Computed values

Task: estimate the DFT (r2SCAN) result for Cd migration by the vacancy mechanism in Ti5Si3 (space group P63/mcm) (on Ti's site, paired with a vacancy of Ti).
Answer: Cd magnetic moment in the lowest-energy configuration 0 Bohr magnetons, defect-induced volume change upon relaxation, lowest-energy state -1.7 Å^3, minimum Cd-Si distance in the ground state 2.63 angstrom and minimum Cd-Ti distance in the ground state 3.03 angstrom

Q: What does DFT (r2SCAN) give for vacancy-mediated Cd diffusion in Hf (hafnium metal) (space group No. 194) (occupying the Hf lattice site, associated with a missing Hf atom)?
A: The Cd magnetic moment in the lowest-energy configuration is 0 Bohr magnetons, the defect-induced volume change upon relaxation, lowest-energy state is -10.3 Å^3 and the minimum Cd-Hf distance in the ground state is 3.09 angstrom.